Calculated properties

When Se (P3₁21, No. 152) is calculated with PW91, the calculated widest gap near the Fermi level is 0.415 eV and the calculated gap between filled and empty levels is 0.415 eV. As measured, Se (P3121) has a band gap of 1.8 eV (grey (trigonal)).

When the neutral Hf vacancy in HfZrN₂ (P6̄m2, No. 187) (36-atom supercell, elemental reference states) is calculated with DFT-PBEsol, the formation energy is 4.42 eV.

We ran DFT-r2SCAN on TaNbN2 (Amm2) and found that its formation energy is -1.37 eV/atom.

We ran DFT-PBE on a Cd-on-Ga substitution in ZB GaAs (on 1 of 16 sublattice sites) (remark: doubtful) and found that its substitution energy is 0.98 eV.

We ran PBE+D3(BJ) on a Cl-on-S substitution (site 3 of 3) in In₂Ga₂S₃Se (P3m1, No. 156) (on 1 of 12 sublattice sites) (remark: doubtful) and found that its net spin moment of the cell is 0.356 μB and its largest spin moment on one atom is 0.011 μB.

We ran r2SCAN+D3(BJ) on a sheet of Ga₄Se₃S (Cm, No. 8) (1-layer-thick film) (remark: doubtful) and found that its ionization potential is 6.10 eV.

When TiNbGe₂Si₂ (C2, No. 5) is calculated with PET-OMAD-S (machine-learned potential), the shear modulus (Hill average) is 104.6 GPa, the Young's modulus (Hill average) is 251.6 GPa and the Poisson's ratio (Hill average) is 0.203.

We ran DFT-PBE on the (0001) 4H-Ge surface (6.7 Å film with H-terminated surfaces) and found that its ionization potential is 4.67 eV.

When the (11-20) surface of Ca2N (R-3m) (8.9 Å film) is calculated with DFT-r2SCAN, the density of states within about 0.2 eV of the Fermi level is 0.314 states/eV per atom.

When the neutral Li vacancy (5-fold site) in Li₄AlTaO₆ (Amm2, No. 38) (36-atom supercell, elemental reference states) is calculated with DFT-PBE (remark: doubtful: it includes the strain energy of another functional's geometry), the formation energy is 4.58 eV.

We ran SevenNet-0 (machine-learned potential) on the (110) ZrSiO₄ surface (I4₁/amd, No. 141) (7.1-Å-thick slab) and found that its surface energy is 1.13 J/m2.

When the (11-20) surface of LaYO3 (P3m1) (5.7 Å film) is calculated with DFT-PBE, the electron affinity is 1.36 eV.

We ran DFT (LDA) on the neutral O vacancy in Ba₂ZrSnO₆ (Fm3̄m, No. 225) (40-atom supercell, elemental reference states) (remark: doubtful: it includes the strain energy of another functional's geometry) and found that its formation energy is 5.23 eV.

When InGaAl₂As₂Sb₂ (Pm, No. 6) is calculated with DFT-PBE, the density is 4.624 g/cm³, the mean distance to the nearest neighbour is 2.586 Å, the lattice constant a is 7.461 Å, the lattice constant b is 4.306 Å, the lattice constant c is 7.483 Å and the β of the conventional cell is 109.3 °.

When the neutral Hf vacancy (next to 1 C and 5 N) in Hf₄CN₃ (Cmmm, No. 65) (32-atom simulation cell) is calculated with DFT-r2SCAN, the density of states within about 0.4 eV of the Fermi level is 0.205 states/eV per atom.

We ran DFT-PBEsol on a sheet of Pd2TeSe2S (remark: doubtful: it includes the strain energy of another functional's geometry) and found that its formation energy is -0.19 eV/atom.

We ran rigid-ion Morse (force field) on Mg3ZnSi4O12 (C2) and found that its volume is 11.1 Å³/atom.

When a La-on-Ba substitution (10-fold site) in Ba₇Ga₄As₉ (Pmmn, No. 59) (on 1 of 14 sublattice sites) is calculated with DFT-PBEsol, the density of states within about 0.4 eV of the Fermi level is 0.084 states/eV per atom.

When the neutral C vacancy in HfZrC₂ (R3̄m, No. 166) (28-atom supercell, elemental reference states) is calculated with DFT-PBE (remark: doubtful: it includes the strain energy of another functional's geometry), the formation energy is 1.33 eV.

When an As-on-Ge substitution (site 7 of 8) in SnGe₄Si (P3m1, No. 156) (on 1 of 24 sublattice sites) is calculated with DFT-PBE (remark: doubtful), the substitution energy is 0.35 eV.

When the (111) IrSn₂ surface (Fm3̄m, No. 225) (11.0-Å-thick slab) is calculated with DFT-r2SCAN, the calculated band gap is 0.00 eV. Experiment gives bulk IrSn2 (Fm-3m) a band gap of 0 eV (a metal, no gap).

We ran PBE0@PBE on a sheet of InGaSeTe and found that its calculated band gap is 1.81 eV.

We ran PET-OMat-S (machine-learned potential) on InAlN₂ (Cm, No. 8) and found that its volume is 13.1 Å³/atom.

When a sheet of Sc₂Ge₂S₅ is calculated with DFT-PBE, the electron affinity is 5.01 eV.